First-principles data

Task: estimate the r2SCAN meta-GGA result for α-LiSiON (species: Si3N4).
Answer: energy to give off solid Si3N4 0.75 eV per formula unit of Si₃N₄ and first-step weight loss due to Si3N4 release 53.9 %